{"formula": "C5Si2TiV2", "sg": "R3m", "case": "on the lattice of TiMo2Si2C5", "xc": "DFT-PBE", "D(E) averaged from about 0.2 eV below to about 0.2 eV above EF [states/eV per atom]": 0.485, "spin polarization P close to the Fermi level [%]": 12.85, "max. atomic spin moment ms [μ_B]": 0.214}
{"formula": "Ga5In3N8", "sg": "P3m1", "xc": "DFT-PBE", "CBM effective mass [mₑ]": 0.06}
{"formula": "AlGaInN3", "sg": "P3m1", "xc": "DFT-PBEsol", "hole effective mass (harmonic mean over directions) [mₑ]": 0.495, "isotropic shear modulus μ (Hill approximation) [GPa]": 81.09, "VRH Young's modulus [GPa]": 209.7, "C11 [GPa]": 282.6, "C12 [GPa]": 111.5}
{"formula": "Zr10SiAsSb6", "sg": "P-31m", "case": "+2% uniaxial strain along [0001], other dimensions held", "xc": "DFT (LDA)", "avg. NN distance rNN [angstrom]": 2.813, "shortest Zr–neighbor distance in the first coordination shell [angstrom]": 2.662, "longest Zr–neighbour distance in the first coordination sphere [angstrom]": 3.173}